First-principles data

HSE06 predicts that Rb<sub>2</sub>CrCl<sub>2</sub>Br<sub>2</sub> (No. 139) (alternating spin-up and spin-down (001) planes) has a largest single-site spin moment (m<sub>max</sub>) of 3.709 μ_B.

r2SCAN predicts that VGaF<sub>3</sub> (No. 221) ((001) in-plane biaxial strain of -2%) has a largest single-site spin moment (m<sub>max</sub>) of 2.336 μ_B, a strain energy of 7.180 meV per atom and an average of the two in-plane principal stresses (tension taken as positive) of -4.318 GPa.

HSE03 predicts that TiVO<sub>4</sub> (No. 26) has a largest single-site spin moment (m<sub>max</sub>) of 1.038 μ_B.

r2SCAN+rVV10 predicts that Fe<sub>2</sub>Se<sub>3</sub>O<sub>12</sub> (No. 14) (remark: not the ground state) has a largest single-site spin moment (m<sub>max</sub>) of 4.074 μ_B.

HSE12 gives MgV<sub>2</sub>ZrO<sub>6</sub> (No. 146) (alternating spin-up and spin-down (10-10) planes) a largest single-site spin moment (m<sub>max</sub>) of 1.844 μ_B.

PBEsol+SOC gives Rb4RuO4 (C2/m) a largest single-site spin moment (m<sub>max</sub>) of 1.235 μ_B and a largest orbital moment magnitude on any atom of 0.031 μ_B.

PBEsol gives Mg<sub>2</sub>RuFeO<sub>6</sub> (No. 146) (R3 ordering, 100% unlike pairs) (remark: doubtful) a largest single-site spin moment (m<sub>max</sub>) of 3.438 μ_B.

HSE06 predicts that NiTiO<sub>3</sub> (nickel(II) titanate) (No. 155) (R32 ordering, 88% unlike pairs) (remark: not the ground state) has a largest single-site spin moment (m<sub>max</sub>) of 1.701 μ_B. Experiment gives NiTiO3 (R-3) an ordered moment of 2.3 μB (for Ni, neutron diffraction).

HSE06 gives CsOsBr<sub>6</sub> (No. 166) (under 4 GPa pressure) a largest single-site spin moment (m<sub>max</sub>) of 2.131 μ_B.

HISS gives LaFeO<sub>3</sub> (lanthanum ferrite) (No. 74) a largest single-site spin moment (m<sub>max</sub>) of 4.251 μ_B. When LaFeO3 (orthorhombic perovskite, Pnma) is measured, the ordered moment is 4.4 μB (for Fe, neutron diffraction).

r2SCAN gives Rb<sub>2</sub>CuNiCl<sub>6</sub> (No. 164) ((0001)-plane biaxial strain: +2%, cell clamped out of plane) a largest single-site spin moment (m<sub>max</sub>) of 1.581 μ_B, a strain energy of 2.438 meV per atom and an average of the two in-plane principal stresses (tension taken as positive) of 0.855 GPa.

HSE06 predicts that H4FeO2Br2 (C2/m) (spins up-up-down-down) (remark: doubtful: the run may have ended in a false, metastable or unconverged electronic or spin state) has a largest single-site spin moment (m<sub>max</sub>) of 3.642 μ_B.

HSE06+D3(BJ) predicts that ZrVI6 (P-31m) has a largest single-site spin moment (m<sub>max</sub>) of 2.586 μ_B.

r2SCAN+rVV10 predicts that Ba2MnIn2O6 (R-3m) has a largest single-site spin moment (m<sub>max</sub>) of 2.960 μ_B.

HSE06 predicts that Mg<sub>2</sub>MnSe<sub>3</sub> (No. 44) (under 1 GPa pressure) has a largest single-site spin moment (m<sub>max</sub>) of 4.465 μ_B.

AK13 predicts that RbErS<sub>2</sub> (No. 166) (+2% strain applied along the [1-100] axis) has a largest single-site spin moment (m<sub>max</sub>) of 2.840 μ_B.

r2SCAN predicts that Li2MnCl4 (I-42m) (+0.8% biaxial strain in the (001) plane) has a largest single-site spin moment (m<sub>max</sub>) of 4.278 μ_B.

vdW-DF2 gives LaV<sub>2</sub>O<sub>6</sub> (No. 12) ((010) in-plane biaxial strain of +3%) a largest single-site spin moment (m<sub>max</sub>) of 0.505 μ_B, a strain energy of 5.885 meV per atom and an average of the two in-plane principal stresses (tension taken as positive) of 2.080 GPa.

HSE06 gives Mg<sub>4</sub>MnSe<sub>4</sub>Te (No. 82) a largest single-site spin moment (m<sub>max</sub>) of 4.573 μ_B.

r2SCAN gives monoclinic FeBaSeO6 (No. 5) (collinear uudd ordering) a largest single-site spin moment (m<sub>max</sub>) of 1.765 μ_B and a ΔE vs. the FM-start solution of 7.772 meV per Fe atom.

LDA+U predicts that KLiMnO<sub>2</sub> (No. 12) (FM ordering) has a largest single-site spin moment (m<sub>max</sub>) of 4.439 μ_B.

HSE06 gives FeGa<sub>2</sub>S<sub>4</sub> (iron thiogallate) (No. 164) (alternating spin-up and spin-down (0001) planes) a largest single-site spin moment (m<sub>max</sub>) of 3.552 μ_B.

HSE06 predicts that GdAgOSe (No. 129) (cell parameters taken from LaAgOSe) has a largest single-site spin moment (m<sub>max</sub>) of 6.852 μ_B.

PBE+U predicts that Rb2Mn3O4 (C2/c) has a largest single-site spin moment (m<sub>max</sub>) of 4.510 μ_B.